| Compound | Symmetry | Theory | Result |
|---|---|---|---|
| cubic ZnCoAl4O8 | F-43m | r2SCAN+U and HSE06 | largest longitudinal e 0.03 C/m²; largest longitudinal d 0.1 pC/N; largest shear d 0.2 pC/N; size of hydrostatic d 0.0 pC/N; largest longitudinal g 1.3 mV m/N; largest thickness coupling k2 0.0 % |
| LiAlSi | F-43m | r²SCAN | largest longitudinal e 0.55 C/m²; largest longitudinal d 4.2 pC/N; largest shear d 7.3 pC/N; size of hydrostatic d 0.0 pC/N; largest longitudinal g 27.8 mV m/N; largest thickness coupling k2 1.3 % |
| tetragonal ordered Ba0.75Sr2.25AlO4F | P422 | r²SCAN | largest longitudinal e 0.00 C/m²; largest longitudinal d 0.0 pC/N; largest shear d 0.9 pC/N; size of hydrostatic d 0.0 pC/N; largest longitudinal g 0.0 mV m/N; largest thickness coupling k2 0.0 % |
| wurtzite-stannite Ag2ZnSiS4 | - | r²SCAN | largest longitudinal e 0.33 C/m²; largest longitudinal d 6.7 pC/N; largest shear d 14.6 pC/N; size of hydrostatic d 0.2 pC/N; largest longitudinal g 88.6 mV m/N; largest thickness coupling k2 1.1 % |
| tetragonal CuMgRhF6 | P4_2nm | r²SCAN | largest longitudinal e 0.48 C/m²; largest longitudinal d 7.0 pC/N; largest shear d 18.2 pC/N; size of hydrostatic d 1.0 pC/N; largest longitudinal g 55.2 mV m/N; largest thickness coupling k2 1.5 % |
| rhombohedral Ta3W(PO4)6 | R3 | r2SCAN+U and HSE06 | largest longitudinal e 0.14 C/m²; largest longitudinal d 1.4 pC/N; largest shear d 2.4 pC/N; size of hydrostatic d 0.8 pC/N; largest longitudinal g 17.2 mV m/N; largest thickness coupling k2 0.2 % |
| tetragonal Y2GeMoO8 | I-4 | r²SCAN | largest longitudinal e 1.52 C/m²; size of hydrostatic d 0.0 pC/N; largest thickness coupling k2 8.3 %; largest shear thickness coupling k2 46.7 %; largest clamped film e31f 3.11 C/m²; largest harvesting figure 51.8 GPa |
| berlinite (AlPO4) | - | r²SCAN | largest longitudinal e 0.16 C/m²; largest longitudinal d 3.1 pC/N; largest shear d 6.3 pC/N; size of hydrostatic d 0.0 pC/N; largest longitudinal g 76.7 mV m/N; largest thickness coupling k2 1.0 % |
| chalcopyrite CuBSe2 | I-42d | r²SCAN | largest longitudinal e 0.12 C/m²; largest longitudinal d 0.8 pC/N; largest shear d 3.3 pC/N; size of hydrostatic d 0.0 pC/N; largest longitudinal g 9.6 mV m/N; largest thickness coupling k2 0.1 % |
| MgHfV2O6 | P1 | r2SCAN+U and HSE06 | largest longitudinal e 0.66 C/m²; largest longitudinal d 3.2 pC/N; largest shear d 6.2 pC/N; size of hydrostatic d 1.4 pC/N; largest longitudinal g 24.9 mV m/N; largest thickness coupling k2 1.2 % |
| monoclinic InAlSnF6 | Cm | r2SCAN+rVV10 and r2SCAN | largest longitudinal e 0.48 C/m²; largest longitudinal d 21.8 pC/N; size of hydrostatic d 20.0 pC/N; largest longitudinal g 179 mV m/N; largest thickness coupling k2 7.7 %; largest shear thickness coupling k2 4.2 % |
| monoclinic ordered AuInSe1.5S0.5 | C2 | r2SCAN+rVV10 and r2SCAN | largest longitudinal e 0.21 C/m²; largest longitudinal d 8.0 pC/N; largest shear d 15.2 pC/N; size of hydrostatic d 1.1 pC/N; largest longitudinal g 81.9 mV m/N; largest thickness coupling k2 0.9 % |
| tetragonal AgBiMo2O8 | I-4 | r²SCAN | largest longitudinal e 0.71 C/m²; largest longitudinal d 16.6 pC/N; largest shear d 74.1 pC/N; size of hydrostatic d 0.0 pC/N; largest longitudinal g 26.6 mV m/N; largest thickness coupling k2 0.7 % |
| trigonal S | P3_221 | r2SCAN+rVV10 and r2SCAN | largest longitudinal e 0.01 C/m²; largest longitudinal d 0.1 pC/N; largest shear d 1.2 pC/N; size of hydrostatic d 0.0 pC/N; largest longitudinal g 3.4 mV m/N; largest thickness coupling k2 0.0 % |
| hexagonal ZnO | P6_3mc | r²SCAN | largest longitudinal e 1.08 C/m²; largest longitudinal d 8.6 pC/N; largest shear d 13.9 pC/N; size of hydrostatic d 0.0 pC/N; largest longitudinal g 88.4 mV m/N; largest thickness coupling k2 5.7 % |
| monoclinic ZnGa2Se2S2 | C2 | r²SCAN | largest longitudinal e 0.14 C/m²; largest longitudinal d 1.6 pC/N; largest shear d 2.8 pC/N; size of hydrostatic d 0.2 pC/N; largest longitudinal g 20.0 mV m/N; largest thickness coupling k2 0.2 % |
| tetragonal CuAlGeTe4 | I-4 | r2SCAN+rVV10 and r2SCAN | largest longitudinal e 0.16 C/m²; largest longitudinal d 3.2 pC/N; largest shear d 8.1 pC/N; size of hydrostatic d 0.0 pC/N; largest longitudinal g 25.6 mV m/N; largest thickness coupling k2 0.3 % |
| half-Heusler NbIrGe | - | r²SCAN | largest longitudinal e 0.15 C/m²; largest longitudinal d 0.7 pC/N; largest shear d 1.3 pC/N; size of hydrostatic d 0.0 pC/N; largest longitudinal g 3.0 mV m/N; largest thickness coupling k2 0.0 % |
| orthorhombic CrHPO3·2H2O | P2_12_12_1 | r2SCAN+U and HSE06 | largest longitudinal e 0.09 C/m²; largest longitudinal d 1.7 pC/N; largest shear d 9.0 pC/N; size of hydrostatic d 0.0 pC/N; largest longitudinal g 39.1 mV m/N; largest thickness coupling k2 0.3 % |
| orthorhombic Ga2AlN3 | Imm2 | r²SCAN | largest longitudinal e 0.48 C/m²; largest longitudinal d 1.4 pC/N; largest shear d 2.4 pC/N; size of hydrostatic d 0.0 pC/N; largest longitudinal g 16.9 mV m/N; largest thickness coupling k2 0.6 % |
| orthorhombic Sr2SnSeS3 | Ama2 | r2SCAN+rVV10 and r2SCAN | largest longitudinal e 0.47 C/m²; largest longitudinal d 18.6 pC/N; largest shear d 38.0 pC/N; size of hydrostatic d 0.7 pC/N; largest longitudinal g 175 mV m/N; largest thickness coupling k2 4.2 % |
| rhombohedral MgS | R3m | r²SCAN | largest longitudinal e 0.55 C/m²; largest longitudinal d 10.5 pC/N; largest shear d 14.2 pC/N; size of hydrostatic d 0.8 pC/N; largest longitudinal g 157 mV m/N; largest thickness coupling k2 5.4 % |
| rhombohedral Mg2CoF6 | R3 | r2SCAN+U and HSE06 | largest longitudinal e 0.10 C/m²; largest longitudinal d 1.6 pC/N; largest shear d 4.2 pC/N; size of hydrostatic d 0.4 pC/N; largest longitudinal g 38.7 mV m/N; largest thickness coupling k2 0.2 % |
| stannite CuZn2GaS4 | - | r²SCAN | largest longitudinal e 0.13 C/m²; largest longitudinal d 1.3 pC/N; largest shear d 2.3 pC/N; size of hydrostatic d 0.0 pC/N; largest longitudinal g 16.0 mV m/N; largest thickness coupling k2 0.1 % |